Calculated properties

## thorium oxide (ThO₂) (space group Fm-3m), F_O defect, 1 in 16
rev-vdW-DF2 results
net spin magnetization integrated over the cell: 0.999 Bohr magnetons
largest local spin magnetic moment μ_spin: 0.069 Bohr magnetons

## BaNi₂P₂ (barium nickel phosphide) (space group I4/mmm), (1 0 0) surface, 7.9 Å film
PBE results
calculated electronic band gap: 0.0 eV
expt.: bulk BaNi2P2 (122 type, I4/mmm): band gap = 0 eV (a metal, no gap)

## Mn-Al compound Mn₂Al₅ (space group P4/mbm), (1 0 0) surface, 4.4 Å film
PBE results
mean NN distance: 2.550 Å
vertical distance between the film's topmost and bottommost nuclei: 4.279 Å
shortest interatomic distance d_min: 2.535 Å

## Hf₅C₂N₃ (space group C2/m), V_Hf× defect (next to 6 C), 30-atom cell
PBEsol results
electronic DOS in a window of about ±0.4 eV centered on the Fermi energy: 0.231 states/eV per atom

## Cu4TiS4 (space group I-42m)
PET-MAD-S 1.6 (machine-learned potential) results
V/N: 17 Å3/atom

## In₂Ga₃As₅ (indium gallium arsenide) (space group C2)
PBEsol results
Θ_D (elastic): 282.7 K

## Cd3HgCl5Br3 (space group Cm)
PBEsol+D3(BJ) results
remark: doubtful: it includes the strain energy of another functional's geometry
heat of formation: -1.0 eV atom⁻¹

## HfZrGeSnO8 (space group I-4), Al substituting for Sn, 1 in 4
PBEsol results
cell length a: 4.955 Å
unit-cell edge length c: 10.49 Å
average of the 4 shortest interatomic distances from the doping site: 1.836 Å
per-atom volume change ΔV/V_0: -1.185 %

## Pb₆SSe₅(0 1 0) surface (space group C2/m), 13.1 Å film
PBE results
mean NN distance: 2.881 Å
vertical distance between the film's topmost and bottommost nuclei: 11.01 Å
shortest interatomic distance d_min: 2.776 Å

## Ni₂GeSi (space group P2₁/m), Co_Ni defect (site 1 of 2), 12.5% Co
PBEsol results
cell length a: 5.225 Å
b lattice parameter: 3.339 Å
unit-cell edge length c: 5.687 Å
average of the 10 shortest interatomic distances from the doping site: 2.501 Å
per-atom volume change ΔV/V_0: -0.519 %

## Sr₂H₃I (space group P-3m1), Se_I defect, 1 in 4
MACE-MPA-0 (machine-learned potential) results
substitutional energy: -0.1 eV

## 2H-WTe2 (space group P63/mmc), sheet, 1 layer
rev-vdW-DF2 results
valence band maximum below the vacuum level: 4.9 eV

## WMoSe₃Te (space group P3m1)
PBE+D3(BJ) results
cell length a: 3.332 Å
unit-cell edge length c: 26.00 Å

## PtGe2 (space group Pnnm)
r2SCAN results
electronic DOS in a window of about ±0.4 eV centered on the Fermi energy: 0.369 states/eV per atom

## Mn-Fe compound Mn₃Fe₄ (space group R-3m), (0001) surface, 5.6 Å film
r2SCAN results
remark: doubtful
work function Φ: 3.8 eV

## Fe-Co-Pd-Ni compound Fe₃CoPdNi (space group Amm2), (0 1 0) surface, 7.3 Å film
rev-vdW-DF2 results
electronic DOS in a window of about ±0.2 eV centered on the Fermi energy: 1.038 states/eV per atom
spin polarization near E_F: -70.21 %
largest local spin magnetic moment μ_spin: 2.924 Bohr magnetons